RbZr2Ir3Pd2Al2As2 (P63/mmc) by r2SCAN -> heat of formation -0.9 eV atom⁻¹
KNiPO4 (Pna2_1) by r2SCAN+U -> computed energy gap 3.5 eV
ZrIr2Pt (P4/mmm) by r2SCAN -> shear modulus 164 GPa, Young's modulus 411 GPa
CsTa4WSi10N20 (Amm2) by r2SCAN -> shear modulus 46 GPa, Young's modulus 118 GPa